| Formula | Space group | System | Theory | Shear modulus [GPa] | Young's modulus [GPa] |
|---|---|---|---|---|---|
| Y16Bi15Te17 | P-42m | - | r²SCAN+rVV10 | 33 | 85 |
| Zr3Ge5 | Cmcm | - | r2SCAN | 78 | 192 |
| Sc6Hf6Ti4C11 | R-3m | - | r2SCAN | 104 | 253 |
| Hf4CN | R-3m | - | r2SCAN | 79 | 204 |
| RaAl3 | Cmcm | without spin polarization | r2SCAN | 31 | 75.5 |
| NaTl3Cr2V2Cl12 | P1 | - | r2SCAN | 5 | 14 |
| Mn4Ni7Ge6 | Im-3m | - | r2SCAN | 71 | 181 |
| ordered In1.5Ga0.5Se2S | I4_1/amd | - | r²SCAN+rVV10 | 20 | 52 |
| YMgCu4 | F-43m | - | r2SCAN | 49 | 127 |
| CoTi2Ta3O12 | Cmmm | - | r2SCAN | 96 | 250 |
| Zr36Au17C18P | P-6m2 | - | r2SCAN | 57 | 154 |
| CoSbSe | Pbca | - | r²SCAN+rVV10 | 84 | 203 |
| SrCa2B12O21 | Pmn2_1 | - | r2SCAN | 126 | 295 |
| Sc3Mo2Tl2B8 | P-6m2 | - | r2SCAN | 91 | 230 |
| Heusler Ru2VGa | - | - | r²SCAN+rVV10 | 135 | 347 |
| spinel Y2CdS4 | Fd-3m | - | r2SCAN | 24 | 65 |
| ScHfCo2Si2 | Pmn2_1 | - | r2SCAN | 97 | 240 |
| Li5Au4 | P-3m1 | - | LDA | 20 | 54 |
| ScZr2VN4 | I4/mmm | - | r2SCAN | 171 | 415 |
| spinel MgSc2Se4 | Fd-3m | - | r2SCAN | 23 | 63 |
| La16ThScZn18Si18 | P-6 | - | r2SCAN | 61 | 147 |
| K7Sc2In7O16 | R3m | - | r2SCAN | 49 | 123 |
| BaCa3La6Sc4Mg6Ge10H6 | P4mm | - | r2SCAN | 43 | 103 |
| YAlI6 | Fdd2 | - | r²SCAN+rVV10 | 8 | 20 |
| Ta5Au4C3 | P-3m1 | - | r2SCAN | 95 | 247 |
| KBaScMoO6 | F-43m | - | r2SCAN | 97 | 241 |
| B14As3P11 | R3m | - | r²SCAN+rVV10 | 165 | 372 |
| LaYMgTeSe3 | Pnma | - | r2SCAN | 20 | 51 |
| KSr2Ni5Ge5 | Amm2 | - | r²SCAN+rVV10 | 29 | 71 |
| ZnI2 | P1 | - | r2SCAN | 8 | 19 |
| LaNi2Zn5 | Immm | - | r2SCAN | 29 | 78 |
| CsTi3Bi5 | P6/mmm | - | r²SCAN+rVV10 | 18 | 45 |